r2SCAN-D4/SMD//B3LYP-D4 run on breaking of the silicon–silicon bond in SiH(SiH3)2-SiH3 (a molecular model of silicon) by the F⁻ anion with the NH4⁺ cation in water, reactants plus 3 explicit H2O, preformed etchant complex conc. 1 M, associative mechanism (remark: this method missed its lab check) finished: Gibbs free energy barrier at 25 °C (largest rise from the reactants or any preceding minimum) = 131.6 kJ mol⁻¹, decadic logarithm of the Eyring–Polanyi rate per bond in s⁻¹ at 25 °C with the pre-formed etchant complex at 1 mol dm⁻³ = -10.3
PBE0-D3(BJ)/SMD//B3LYP-D4 run on the aqueous cleavage of the Si-N bond of Si(OH)3-NHBH2 (a cluster model of SiBN) by acid hydrolysis with H3O⁺, 3 further explicit waters, etchant at 1 mol/L, associative path (remark: this method missed its lab check; probably too high, as the hydronium must stay beside the bond; ωB97M-V's Si-N barriers are far below those from measured etch rates) finished: Gibbs free energy barrier at 25 °C (largest rise from the reactants or any preceding minimum) = 95.5 kJ mol⁻¹, log₁₀(k_TST/s⁻¹) per bond (25 °C, [etchant] = 1 M) = -3.9
r2SCAN-D4/SMD//B3LYP-D4 run on the aqueous oxidation of the Ge-Si bond of GeHF2-SiH3 (a cluster model of SiGe) by H2O2, 3 further explicit waters, etchant at 1 mol/L, an alternative to the lowest path found, multistep oxidation (remark: this method missed its lab check; rough, as a constrained structure stands in for a saddle; ωB97M-V's barriers for Ge and SiGe are far above those from measured etch rates) finished: Gibbs free energy barrier at 25 °C (largest rise from the reactants or any preceding minimum) = 60.3 kJ mol⁻¹
ωB97M-V/SMD//B3LYP-D4 run on water-induced Ge–Si bond scission in aqueous GeH(GeH3)(SiH3)-SiH3 (a molecular model of SiGe), direct reaction in pure water with 3 more waters included explicitly, no intermediate adduct (remark: this method missed its lab check; ωB97M-V's barriers for Ge and SiGe are far above those from measured etch rates) finished: Gibbs free energy barrier at 25 °C (largest rise from the reactants or any preceding minimum) = 196.2 kJ mol⁻¹, lg(k/s⁻¹) per bond from Eyring theory in pure H2O at 25 °C = -21.6
r2SCAN-D4/SMD//B3LYP-D4 run on Si–Si bond cleavage by aqueous HF2⁻ at the (111)-like SiF-Si corner site of the H-terminated Si10 cage cluster, with 3 extra explicit water molecules and 1 M etchant, via an associative route (remark: this method missed its lab check) finished: Gibbs free energy barrier at 25 °C (largest rise from the reactants or any preceding minimum) = 80.7 kJ mol⁻¹, log₁₀(k_TST/s⁻¹) per bond (25 °C, [etchant] = 1 M) = -1.4
ωB97M-V/SMD//B3LYP-D4 run on Si(NH2)2(OH)-NHSiH3 + 2 HF reaction in water (Si–N cleavage, silicon nitride cluster model), associative alternative to the most favorable pathway found, 1 M etchant as a preformed complex, 3 added explicit waters (remark: this method missed its lab check; ωB97M-V's Si-N barriers are far below those from measured etch rates) finished: Gibbs free energy barrier at 25 °C (largest rise from the reactants or any preceding minimum) = 55.4 kJ mol⁻¹
r2SCAN-D4/SMD//B3LYP-D4 run on cleavage of the Si–O bond by HF in water for the Si(OH)2F-OSi(OH)3 cluster model of SiO2, with 3 extra explicit water molecules and 1 M etchant, via an associative route (remark: this method missed its lab check) finished: Gibbs free energy barrier at 25 °C (largest rise from the reactants or any preceding minimum) = 34.7 kJ mol⁻¹, log₁₀(k_TST/s⁻¹) per bond (25 °C, [etchant] = 1 M) = 6.7
ωB97M-V/C-PCM//B3LYP-D4 run on F⁻-induced Si–N bond scission in Si(NH2)(OH)2-NH2 (a cluster representing silicon nitride) in water, with 3 extra explicit water molecules and 1 M etchant, via an associative route (remark: this method missed its lab check; ωB97M-V's Si-N barriers are far below those from measured etch rates) finished: Gibbs free energy barrier at 25 °C (largest rise from the reactants or any preceding minimum) = 57.9 kJ mol⁻¹, log₁₀(k_TST/s⁻¹) per bond (25 °C, [etchant] = 1 M) = 2.7
ωB97M-V/SMD//B3LYP-D4 run on Si–O bond-breaking reaction of the SiO2 model cluster Si(OSiH3)(OH)2-OSiH3 with HF and HCl in water, associative alternative to the most favorable pathway found, 1 M etchant as a preformed complex, 3 added explicit waters (remark: this method missed its lab check) finished: Gibbs free energy barrier at 25 °C (largest rise from the reactants or any preceding minimum) = 61.9 kJ mol⁻¹
ωB97M-V/SMD//B3LYP-D4 run on the aqueous cleavage of the Si-O bond of Si(OSiH3)2F-OSiH3 (a cluster model of SiO2) by OH⁻, 3 further explicit waters, etchant at 1 mol/L, associative path (remark: this method missed its lab check) finished: Gibbs free energy barrier at 25 °C (largest rise from the reactants or any preceding minimum) = 50.3 kJ mol⁻¹, log₁₀(k_TST/s⁻¹) per bond (25 °C, [etchant] = 1 M) = 4.0
ωB97M-V/C-PCM//B3LYP-D4 run on aqueous cleavage of the Ge-S bond of Ge(OH)3-SGeH3 (a cluster model of sulfur-passivated germanium) by H2O2 (keeping its O-O bond), microsolvated by 3 extra waters, 1 mol/L etchant, associative route, not the most favorable path found (remark: this method missed its lab check) finished: Gibbs free energy barrier at 25 °C (largest rise from the reactants or any preceding minimum) = 110.0 kJ mol⁻¹
ωB97M-V/C-PCM//B3LYP-D4 run on cleavage of the Al–O bond by HBr in water for the Al(OH)2(H2O)-OAl(OH)2(H2O) cluster model of Al2O3, adduct-free direct pathway, 1 M etchant as a preformed complex, 3 added explicit waters (remark: this method missed its lab check; the metal has fewer neighbors than in many solids, so may react far more easily than its film; the metal may hold too few waters; ωB97M-V's barriers on metals are below measured ones; forms with a further bridge, which can be much lower, were left out) finished: Gibbs free energy barrier at 25 °C (largest rise from the reactants or any preceding minimum) = 51.2 kJ mol⁻¹, decadic logarithm of the Eyring–Polanyi rate per bond in s⁻¹ at 25 °C with the pre-formed etchant complex at 1 mol dm⁻³ = 3.8
DLPNO-CCSD(T)/CBS//B3LYP-D4 plus ωB97M-V/SMD solvation run on the aqueous cleavage of the Ge-Si bond of Ge(SiH3)(OH)2-SiH3 (a cluster model of SiGe) by F⁻, 3 further explicit waters, etchant at 1 mol/L, an alternative to the lowest path found, direct path with no adduct (remark: this method missed its lab check; ωB97M-V's barriers for Ge and SiGe are far above those from measured etch rates) finished: Gibbs free energy barrier at 25 °C (largest rise from the reactants or any preceding minimum) = 133.4 kJ mol⁻¹
r2SCAN-D4/SMD//B3LYP-D4 run on aqueous-phase attack of the HF2⁻ ion that cleaves the Si–N bond of Si(NH2)2F-NHSiH3 (a cluster representing silicon nitride), with 2 extra explicit water molecules and 1 M etchant, via an associative route (remark: this method missed its lab check; probably overstates the barrier, as another protonated group would leave first; ωB97M-V's Si-N barriers are far below those from measured etch rates) finished: Gibbs free energy barrier at 25 °C (largest rise from the reactants or any preceding minimum) = 58.0 kJ mol⁻¹, log₁₀(k_TST/s⁻¹) per bond (25 °C, [etchant] = 1 M) = 2.6
LC-ωPBE-D3(BJ)/SMD//B3LYP-D4 run on hydrolysis of the Si–N bond in the silicon nitride cluster model Si(OH)3-N(SiH3)2 by water in aqueous solution, extra explicit H2O: 3, medium: pure water, mechanism: associative (remark: this method missed its lab check; ωB97M-V's Si-N barriers are far below those from measured etch rates) finished: Gibbs free energy barrier at 25 °C (largest rise from the reactants or any preceding minimum) = 98.0 kJ mol⁻¹, lg(k/s⁻¹) per bond from Eyring theory in pure H2O at 25 °C = -4.4
ωB97M-V/C-PCM//B3LYP-D4 run on aqueous cleavage of the Si-H bond of Si(OSiH3)(SiH3)(OH)-H (a cluster model of silicon with oxygen) by HF2⁻, with 3 extra explicit water molecules and 1 M etchant, via an associative route (remark: this method missed its lab check) finished: Gibbs free energy barrier at 25 °C (largest rise from the reactants or any preceding minimum) = 44.9 kJ mol⁻¹, log₁₀(k_TST/s⁻¹) per bond (25 °C, [etchant] = 1 M) = 4.9
LC-ωPBE-D3(BJ)/SMD//B3LYP-D4 run on aqueous cleavage of the Si-N bond of Si(OSi(OH)3)(OH)2-NHSiH3 (a cluster model of nitride with silica on it) by water (helped by H3PO4), microsolvated by 3 extra waters, 1 mol/L etchant, associative route, not the most favorable path found (remark: this method missed its lab check; ωB97M-V's Si-N barriers are far below those from measured etch rates) finished: Gibbs free energy barrier at 25 °C (largest rise from the reactants or any preceding minimum) = 40.2 kJ mol⁻¹
r2SCAN-D4/SMD//B3LYP-D4 run on the aqueous cleavage of the Ti-N bond of Ti(OH)3-NHTi(OH)3 (a cluster model of the oxidised surface of a nitride of Ti) by acetic acid, 3 further explicit waters, etchant at 1 mol/L, a path on which the metal first binds the new group (remark: this method missed its lab check; a lower path may exist; the metal has fewer neighbors than in many solids, so may react far more easily than its film; the metal may hold too few waters; ωB97M-V's barriers on metals are below measured ones; forms with a further bridge, which can be much lower, were left out) finished: Gibbs free energy barrier at 25 °C (largest rise from the reactants or any preceding minimum) = 18.2 kJ mol⁻¹, log₁₀(k_TST/s⁻¹) per bond (25 °C, [etchant] = 1 M) = 9.6
PBE0-D3(BJ)/SMD//B3LYP-D4 run on aqueous-phase peracetic acid oxidation of the Si-Ge bond in a SiH(SiH3)2-GeH3 cluster representing SiGe, +3 explicit H2O, 1 M etchant, 1-step oxidation (remark: this method missed its lab check; ωB97M-V's barriers for Ge and SiGe are far above those from measured etch rates) finished: Gibbs free energy barrier at 25 °C (largest rise from the reactants or any preceding minimum) = 114.1 kJ mol⁻¹, log₁₀(k_TST/s⁻¹) per bond (25 °C, [etchant] = 1 M) = -7.2
LC-ωPBE-D3(BJ)/SMD//B3LYP-D4 run on attack of H3PO4(aq) that breaks the Si–N bond of Si(NH2)3-NH2 (a cluster representing silicon nitride), microsolvated by 3 extra waters, 1 mol/L etchant, associative route, not the most favorable path found (remark: this method missed its lab check; ωB97M-V's Si-N barriers are far below those from measured etch rates) finished: Gibbs free energy barrier at 25 °C (largest rise from the reactants or any preceding minimum) = 49.3 kJ mol⁻¹
ωB97M-V/SMD//B3LYP-D4 run on aqueous Si–H oxidation of SiH3-H with H2O2 as the oxidant, +3 explicit H2O, 1 M etchant, 1-step oxidation (remark: this method missed its lab check) finished: Gibbs free energy barrier at 25 °C (largest rise from the reactants or any preceding minimum) = 141.4 kJ mol⁻¹, log₁₀(k_TST/s⁻¹) per bond (25 °C, [etchant] = 1 M) = -12.0, log k2 (Eyring, per bond, k2 in M⁻¹ s⁻¹, 25 °C, infinite dilution) = -12.0
DLPNO-CCSD(T)/CBS//B3LYP-D4 plus ωB97M-V/SMD solvation run on Al silicate Al-O bond cleavage by HF (Al(OH)2(H2O)-OSi(OH)3 cluster, water as solvent), with 3 extra explicit water molecules and 1 M etchant, route where the new group first attaches to the metal (remark: this method missed its lab check; the metal has fewer neighbors than in many solids, so may react far more easily than its film; the metal may hold too few waters; ωB97M-V's barriers on metals are below measured ones; forms with a further bridge, which can be much lower, were left out) finished: Gibbs free energy barrier at 25 °C (largest rise from the reactants or any preceding minimum) = 46.3 kJ mol⁻¹, log₁₀(k_TST/s⁻¹) per bond (25 °C, [etchant] = 1 M) = 4.7
PBE0-D3(BJ)/SMD//B3LYP-D4 run on aqueous cleavage of the Si-F bond of Si(SiH3)3-F (a cluster model of silicon after a halogen's etch) by water (helped by F⁻), with 3 extra explicit water molecules and 1 M etchant, via an associative route (remark: this method missed its lab check) finished: Gibbs free energy of activation ΔG‡ at 25 °C for the greatest climb from the reactants or any previously reached minimum (whether or not on the path) = 53.6 kJ mol⁻¹, log₁₀(k_TST/s⁻¹) per bond (25 °C, [etchant] = 1 M) = 3.4
DLPNO-CCSD(T)/CBS//B3LYP-D4 plus ωB97M-V/SMD solvation run on the aqueous cleavage of the Si-O bond of Si(CH3)(OH)2-OH (a cluster model of a low-k organosilicate) by HF with H3O⁺, 3 further explicit waters, etchant at 1 mol/L, its parts already together, associative path (remark: this method missed its lab check) finished: Gibbs free energy barrier at 25 °C (largest rise from the reactants or any preceding minimum) = 73.6 kJ mol⁻¹, decadic logarithm of the Eyring–Polanyi rate per bond in s⁻¹ at 25 °C with the pre-formed etchant complex at 1 mol dm⁻³ = -0.1